Calculated properties

Crystal, Case, Theory, Remark, Result
amorphous SiO2 with 4.1 OH per nm², "reaction O-H* + Ir(MeCp)(chd) → O-Ir(MeCp)(chd·H)* (Ir(MeCp)(chd) = (1,3-cyclohexadiene)(methylcyclopentadienyl)iridium) at a full inhibitor layer of (dimethylamino)trimethylsilane (bound by SiMe3(NMe2) + H* → SiC3H9* + C2H7N; 2.8 per nm²), less one molecule per cell,, 1.45 nm² cell, gas at 10 Pa", transition-state theory on optB88-vdW//r2SCAN+rVV10, not checked against measurements; one patch of a glass that a learned potential made; the slab has a lower form; with estimated vibrations, log10 of the rate constant from the adsorbed state in s⁻¹ at 250 °C -7.7
bare Cu(111) surface, "reaction RuO4 → RuO4* (between the inhibitors) at a full inhibitor layer of octylphosphonic acid (bound by OctPO3H2 → PC8H18O3* + ½ H2; 5.4 per nm²), less one molecule per cell,, slab cell with a surface area of 1.48 nm²", r2SCAN+rVV10, "not checked against measurements; the inhibitors move aside, over an unknown barrier; the reference layer relaxed to a lower form; the top may be a constrained point on the way into the layer", ΔE‡ relative to the separated reactants -0.30 eV; transition-state energy relative to the adsorbed state 0.31 eV
"AlN(0001), with NH2 on three in four of the top Al atoms and NH3 on the rest, carrying the product of N-H* + Ru(EtCp)(NC4H4) → N-Ru(EtCp)* + pyrrole", "reaction Ru(EtCp)* + H2 → RuH* + EtCpH, 10 Pa gas pressure, 1.00 nm² cell", transition-state theory on r2SCAN+rVV10, "not checked against measurements; a higher saddle may lie on the way; the polar slab has an unscreened field; the precursor's own reaction is doubtful; the product can fall back, so it assumes a further step that takes 1 s; with estimated vibrations", "lg(r_net / s⁻¹) per site, competing pathways excluded, T = 150 °C -23.7; lg(r_net / s⁻¹) per site, competing pathways excluded, T = 250 °C -21.4; lg(r_net / s⁻¹) per site, competing pathways excluded, T = 350 °C -18.3; lg(r_net / s⁻¹) per site, competing pathways excluded, T = 450 °C -14.8"
amorphous HfO2 with 6.7 OH per nm², "reaction [C2H2N3]* + HfCp(NMe2)3 → NMe2* + [C2H2N3]Hf(C5H5)(NMe2)2* (HfCp(NMe2)3 = (cyclopentadienyl)tris(dimethylamido)hafnium) at a full inhibitor layer of 1,2,4-triazole (bound by triazole + OH* → C2H2N3* + H2O; 4.2 per nm²), less one molecule per cell,, 1.19 nm² cell, gas at 10 Pa", transition-state theory on r2SCAN+rVV10, not checked against measurements; an unconfirmed saddle; one patch of a glass that a learned potential made; with estimated vibrations, "log₁₀ of the Arrhenius prefactor for the surface reaction starting from the adsorbed state, in s⁻¹, at 250 °C 9.2; log10 of the rate constant from the adsorbed state in s⁻¹ at 250 °C -5.0"
"SiC (4H polytype, (0001) surface, one H bound to each top Si)", "reaction Si-H* + Hf(OtBu)4 → Si-Hf(OtBu)3* + tBuOH (Hf(OtBu)4 = tetrakis(tert-butoxo)hafnium), slab cell with a surface area of 1.56 nm²", rev-vdW-DF2//r2SCAN+rVV10, "r2SCAN+rVV10 missed its lab check on barriers; from a constrained structure, not a true saddle; on the hexagonally stacked one of this polytype's two terraces", transition-state energy relative to the adsorbed state 2.19 eV; ΔE‡ relative to the separated reactants 1.53 eV
bare Rh(111), "reaction Hf(NMe2)4 → C8H23HfN4* + H* (by C-H scission; Hf(NMe2)4 = tetrakis(dimethylamido)hafnium) at a full inhibitor layer of butanethiol (bound by BuSH → C4H9S* + ½ H2; 7.0 per nm²), less one molecule per cell,, 0.99 nm² cell", r2SCAN+rVV10, "not checked against measurements; a surface atom is drawn up, over an unknown barrier; from a constrained structure, not a true saddle; r2SCAN+rVV10's magnetism here may be an artefact; the reference layer relaxed to a lower form", "ΔE‡ relative to the separated reactants 3.55 eV; transition-state energy relative to the adsorbed state 4.19 eV; change in transition-state energy due to the inhibitor (inhibited − uninhibited, most favorable site on each) 7.18 eV"
bare W(110), "reaction C11H26NSi* + H2O → C11H27NSi + OH* at a full inhibitor layer of (dimethylamino)dimethyl(octyl)silane (bound by SiMe2(nOct)(NMe2) → SiC11H26N* + CH3*; 1.3 per nm²), 1.48 nm² cell", optB88-vdW//r2SCAN+rVV10, r2SCAN+rVV10 missed its lab check on layers' densities and losses; crowded by its periodic images; the products lie above the transition state, transition-state energy relative to the adsorbed state 0.50 eV; ΔE‡ relative to the separated reactants 0.29 eV
chlorine-passivated Si0.5Ge0.5(100)-(2×1) surface with a single Cl on every dimer atom, "(tert-butyl)phosphine adsorbed, 10 Pa gas pressure, 1.22 nm² cell", transition-state theory on r2SCAN+rVV10, "not checked against measurements; a lower, reacted state exists; one random arrangement of the alloy", "log10(θ) at adsorption-desorption equilibrium for the intact molecule, 250 °C, reactions ignored -11.2"
TiN(100) (clean surface), "reaction Ru(EtCp)(NC4H4) → C11H12NRu* + H* (by C-H scission, on the surface's metal atoms; Ru(EtCp)(NC4H4) = (ethylcyclopentadienyl)(pyrrolyl)ruthenium) at a full inhibitor layer of acetylacetone (enol) (bound by Hacac → C5H7O2* + ½ H2; 3.4 per nm²), slab cell with a surface area of 1.78 nm²", r2SCAN+rVV10, "not checked against measurements; from a constrained structure, not a true saddle", "ΔE‡ relative to the separated reactants 4.21 eV; change in transition-state energy due to the inhibitor (inhibited − uninhibited, most favorable site on each) 4.73 eV"
(110) face of molybdenum with a half monolayer of atomic oxygen adsorbed in threefold hollow positions (2×1 periodicity), "reaction Ru(tmm)(CO)3 → RuC6H6O2* + CO* (Ru(tmm)(CO)3 = tricarbonyl(trimethylenemethane)ruthenium) at a full inhibitor layer of aniline (bound by aniline → C6H6N* + ½ H2; 3.9 per nm²), 10 Pa gas pressure, 1.82 nm² cell", transition-state theory on rev-vdW-DF2//r2SCAN+rVV10, "not checked against measurements; a higher saddle may lie on the way; from a constrained structure, not a true saddle; the inhibitors move aside, over an unknown barrier; with estimated vibrations", "activation energy for reaction out of the adsorbed state from the Arrhenius equation at 250 °C 3.18 eV; log10 of the rate constant from the adsorbed state in s⁻¹ at 250 °C -18.1; log10 of the back-reaction rate constant in s⁻¹ at 250 °C 3.2; log10 of the forward turnover frequency in s⁻¹ at 250 °C, neglecting the reverse reaction -29.0"
amorphous Ta2O5 surface with an OH density of 4.7 nm⁻², "reaction [C2H3O2]H* + Ru(EtCp)2 → [C2H3O2]Ru(EtCp)* + EtCpH (Ru(EtCp)2 = bis(ethylcyclopentadienyl)ruthenium) at a full inhibitor layer of acetic acid (bound by AcOH + OH* → C2H3O2* + H2O; 3.9 per nm²), 10 Pa gas pressure, 1.27 nm² cell", transition-state theory on optB88-vdW//r2SCAN+rVV10, not checked against measurements; one patch of a glass that a learned potential made; the reference layer relaxed to a lower form; the slab has a lower form; with estimated vibrations, "lg(r_net / s⁻¹) per site, competing pathways excluded, T = 150 °C -6.5; lg(r_net / s⁻¹) per site, competing pathways excluded, T = 250 °C -5.4; lg(r_net / s⁻¹) per site, competing pathways excluded, T = 350 °C -4.6"
"H-capped silicon (100)-(2×1) surface, one H on each atom of the dimers", "H2 adsorbed on a full inhibitor layer of butylphosphonic acid (bound by BuPO3H2 + H* → PC4H10O3* + H2; 5.1 per nm²), slab cell with a surface area of 1.18 nm²", ωB97M-V//r2SCAN+rVV10, r2SCAN+rVV10 missed its lab check on layers' densities and losses, non-dissociative adsorption energy (negative if bound) -0.07 eV
"bare Mo(110) versus amorphous Si2N2O with 1.7 NH2, 3.4 OH and 3.4 NH per nm²", "initial uptake of bis(ethylbenzene)molybdenum with no inhibitor, 10 Pa precursor partial pressure", transition-state theory on r2SCAN+rVV10 (no better than guessing on published processes), "this method missed its lab check on sticking probabilities; first steps on ideal surfaces, not a film's selectivity; one patch of a glass that a learned potential made; the limits are for a further step that takes 1 s or no time; the slab has a lower form; this approach missed its lab check on selectivity; uptake on Mo(110) may be too high; uptake on Si2N2O is rough", minimum log10 ratio of the uptake rate on Mo(110) to that on Si2N2O at 150 °C 11.8; minimum log10 ratio of the uptake rate on Mo(110) to that on Si2N2O at 250 °C 10.7; minimum log10 ratio of the uptake rate on Mo(110) to that on Si2N2O at 350 °C 9.9; upper estimate of log10 of the uptake rate on Mo(110) relative to Si2N2O at 150 °C 18.0; upper estimate of log10 of the uptake rate on Mo(110) relative to Si2N2O at 250 °C 18.2; upper estimate of log10 of the uptake rate on Mo(110) relative to Si2N2O at 350 °C 18.3
"amorphous WO3 with 4.1 OH per nm² (a model of tungsten's native oxide), carrying the product of O-H* + Ru(C6H6)(chd) → O-Ru(C6H6)(chd·H)*", "H2 adsorbed, 1.46 nm² cell", transition-state theory on r2SCAN+rVV10, not checked against measurements; one patch of a glass that a learned potential made, base-10 logarithm of the Arrhenius A factor for non-dissociative desorption in s⁻¹ at 250 °C 12.1; log10 of the rate constant for non-dissociative desorption in s⁻¹ at 150 °C 12.2; log10 of the rate constant for non-dissociative desorption in s⁻¹ at 250 °C 12.2; log10 of the rate constant for non-dissociative desorption in s⁻¹ at 350 °C 12.2; log10 of the rate constant for non-dissociative desorption in s⁻¹ at 450 °C 12.1
bare Ru(0001), "reaction Ru(acac)3 → C15H20O6Ru* + H* (by C-H scission; Ru(acac)3 = tris(acetylacetonato)ruthenium) at a full inhibitor layer of bis(dimethylamino)dimethylsilane (bound by SiMe2(NMe2)2 → SiC6H17N2* + ½ H2; 1.9 per nm²), less one molecule per cell,, 1.57 nm² cell", optB88-vdW//r2SCAN+rVV10, not checked against measurements, reaction energy from the separated reactants to the adsorbed products -2.11 eV
a-Si3N4 slab terminated by NH2 (4.3 nm⁻²) and NH (4.3 nm⁻²), "reaction N-H* + HfCl4 → N-HfCl3* + HCl at a full inhibitor layer of phenol (bound by phenol → C6H5O* + H*; 1.7 per nm²), 10 Pa gas pressure, 1.16 nm² cell", transition-state theory on rev-vdW-DF2//r2SCAN+rVV10, not checked against measurements; its edge-sharing tetrahedra may be unusually reactive; one patch of a glass that a learned potential made; the slab has a lower form; with estimated vibrations, activation energy for reaction out of the adsorbed state from the Arrhenius equation at 250 °C 0.59 eV; log10 of the rate constant from the adsorbed state in s⁻¹ at 250 °C 7.4; log10 of the back-reaction rate constant in s⁻¹ at 250 °C 5.8; kB T² d ln k_des/dT for the gaseous product at 250 °C 0.99 eV; common logarithm of k_des in s⁻¹ for the volatile product at 250 °C 6.2; log10 of the reaction probability at 250 °C 0.0